Simulation summary

## TiTlCsF₆ (space group P3m1)
DFT-PBE results
volume: 20.2 Å³/atom